Calculated properties

crystal; system; method; remark; minimum Si-W distance between adsorbate Si and surface W [angstrom]
SiF4(ads) on clean W(110); coverage 0.88 per nm², intact; rev-vdW-DF2; "partly dissociated, with a bond stretched by over 18%; at best metastable, as a reacted form is lower in r2SCAN+rVV10"; 2.56